{"formula": "gas-phase reaction Al(CH3CH2CH2CH2)(CH3)2 → Al(CH3)2 + CH3CH2CH2CH2", "xc": "r2SCAN+rVV10//PBE0-D3(BJ)", "remark": "not checked against measurements", "reaction enthalpy at 298 K [kJ/mol]": 302.0}
{"formula": "gas-phase reaction Sb(OtBu)3 + H2O → Sb(OH)(OtBu)2 + tBuOH", "xc": "ωB97M-V//PBE0-D3(BJ)", "remark": "not checked against measurements", "reaction enthalpy at 298 K [kJ/mol]": 2.0, "Gibbs energy change on reaction at 298 K and 1 bar [kJ/mol]": -11, "Gibbs energy change on reaction at 500 K and 1 bar [kJ/mol]": -22, "Gibbs energy change on reaction at 700 K and 1 bar [kJ/mol]": -33}
{"formula": "the gas-phase reaction AlCpCl2 → AlCpCl + Cl", "xc": "PBE0-D3(BJ)", "remark": "not checked against measurements", "reaction enthalpy at 298 K [kJ/mol]": 461.9, "molar reaction entropy at 298 K, 1 bar [J/(mol K)]": 130}
{"formula": "vapor-phase CH₃OH addition to MoO₂Br₂ producing MoO(CH₃O)(OH)Br₂", "xc": "PW6B95-D3(BJ)//ωB97X-D3(BJ)", "remark": "not checked against measurements", "enthalpy of reaction at 298 K [kJ/mol]": -29.5}
{"formula": "gas-phase reaction GaH2(NEt2) → GaH + HNEt2", "xc": "ωB97M(2)//PBE0-D3(BJ)", "remark": "not checked against measurements", "reaction enthalpy at 298 K [kJ/mol]": 116.0}
{"formula": "gas-phase reaction Co(MeCp)(chd) + H2 → CoH(chd) + MeCpH", "case": "chd: 1,3-cyclohexadiene", "xc": "ωB97M(2)//PBE0-D3(BJ)", "remark": "not checked against measurements; far from the other functionals", "reaction enthalpy at 298 K [kJ/mol]": 401.0}
{"formula": "gas-phase reaction CoCp(C2H4)2 + NH3 → Co(NH2)(C2H4)2 + CpH", "xc": "ωB97M-V//PBE0-D3(BJ)", "remark": "not checked against measurements; unsure, as CCSD(T) disagrees", "reaction enthalpy at 298 K [kJ/mol]": 116.4, "Gibbs energy change on reaction at 298 K and 1 bar [kJ/mol]": 98, "Gibbs energy change on reaction at 500 K and 1 bar [kJ/mol]": 84, "Gibbs energy change on reaction at 700 K and 1 bar [kJ/mol]": 71}
{"formula": "the gas-phase addition MoOF4 + NH3 → Mo(NH2)(OH)F4", "xc": "ωB97M-V//ωB97X-D3(BJ)", "remark": "not checked against measurements", "enthalpy of reaction at 298 K [kJ/mol]": 61.6, "Gibbs free energy of reaction at 100 °C and 1 bar [kJ/mol]": 114.2, "Gibbs free energy of reaction at 200 °C and 1 bar [kJ/mol]": 128.2, "Gibbs free energy of reaction at 300 °C and 1 bar [kJ/mol]": 142.0, "Gibbs free energy of reaction at 400 °C and 1 bar [kJ/mol]": 155.5}
{"formula": "gas-phase reaction Cd(OiPr)2 → Cd(OH)(OiPr) + propene", "xc": "ωB97M(2)//PBE0-D3(BJ)", "remark": "not checked against measurements", "reaction enthalpy at 298 K [kJ/mol]": 62.6}
{"formula": "gas-phase reaction between MoO₂I₂ and SiF₂ yielding the insertion product MoO₂(SiF₂I)I", "xc": "PW6B95-D3(BJ)//ωB97X-D3(BJ)", "remark": "the same calculation in ωB97M-V missed its lab check on transition metals' reaction enthalpies; a species has a lower, rearranged form", "enthalpy of reaction at 298 K [kJ/mol]": -84.7}
{"formula": "gas-phase ligand exchange Pt(MeCp)(CH3)3 + AlCl3 → Pt(MeCp)(CH3)2Cl + Al(CH3)Cl2", "xc": "r2SCAN-D4//ωB97X-D3(BJ)", "remark": "not checked against measurements", "enthalpy of reaction at 298 K [kJ/mol]": 62.2}
{"formula": "gas-phase reaction BH2(SMe) → BH + MeSH", "xc": "ωB97M(2)//PBE0-D3(BJ)", "remark": "not checked against measurements", "reaction enthalpy at 298 K [kJ/mol]": 457.1}